Calculated properties

SrPbGeSe4 (Ama2, orthorhombic), +2.4% shear, axes [100] and [010]
functional: HSE06 hybrid DFT
theoretical minimum vertical band gap: 2.345 eV
median photon energy of the optical transitions: 5.043 eV

LaInHgTe3 (Cmcm, orthorhombic)
functional: WC
theoretical minimum vertical band gap: 1.001 eV